orthorhombic LaScCu₄ (Cmmm), Ni-for-Cu substitution (Ni_Cu), 1 in 16
functional: r2SCAN
density of states within about 0.4 eV of the Fermi energy: 0.644 states/eV per atom